Computed values

When Na at the Ge position in alpha-PbO2-type GeO$_{2}$ (1 in 16) is calculated with hybrid DFT (HSE06) (remark: doubtful: it includes the strain energy of another functional's geometry), the substitution energy is 8.13 eV.